Within PBEsol+DMFT, Ti2VC (space group P63/mmc) is found to have a calculated band gap of 0.00 eV.
Within v2-sregTM, HfZr3Br8 (space group No. 160) is found to have a calculated band gap of 0.71 eV.